Computed values

crystal & case & theory & remark & solution energy, taking up bixbyite Y2O3 and H2O and giving off monoclinic HfO2 [eV per Y] \\
\hline
Pca2_1 HfO2 (100) slab in vacuum (6 cation layers) & polar axis along c, 1×2 cell, no passivation, 1 Hf replaced by Y with 1 interstitial H per 51 Å² cell, dopants in the first cation layer & one-shot HSE06 on r2SCAN+rVV10 orbitals and geometries & not checked against measurements; the doped film is only metastable & -1.393 \\